Computed values

Compound & Functional & p-type Fermi surface complexity factor N$_{v}$*K* at 10²⁰ cm⁻³ and 600 K \\
\hline
kesterite-type Cu$_{2}$ZnGeTe$_{4}$ & r2SCAN & 1.7 \\